DFT results

tetragonal SnVY (space group P4/nmm) was studied in DFT (r2SCAN), where its volume dependence of the magnetic moment, ∂ln m/∂ln V equals 1.14 and its bulk modulus B equals 73.9 GPa.
Within DFT (r2SCAN), orthorhombic Cu₂La₂Si (space group Cmmm) is found to have an interband ε2 at 3 eV of 11 and an interband ε2 at 5 eV of 7.3.
Ca3Ni8Au (space group R3m) was studied in DFT (r2SCAN), where its dNN(Ni–Ni) equals 2.45 Å, its NN Ca–Ni separation equals 2.80 Å and its NN Ni–Au separation equals 2.83 Å.
monoclinic GaAgKF₆ (space group C2) was studied in DFT (r2SCAN), where its distance to the convex hull equals 44 meV atom⁻¹, its cohesive energy (E_coh) equals 3.73 eV atom⁻¹ and its crystallographic density Dx equals 3.73 g cm⁻³.